First-principles data

Formula  System  Theory  Remark  Oxygen-17 quadrupolar coupling C_Q [MHz]  EFG tensor asymmetry
low-density a-InGaZnO4 model with ρ = 4.75 g·cm⁻³  O atom (bonded to 1 In and 2 Zn; 3.16 Å from the defect) at interstitial H (charge -1; as H on metal; nearest metals Zn at 1.7 Å, In at 2.2 Å, In at 2.2 Å, Ga at 2.9 Å and In at 3.3 Å)  r2SCAN  such values missed their lab check; a learned potential made the glass; usually not the lowest form at this charge; includes a lasting rearrangement of the glass  5.24  0.23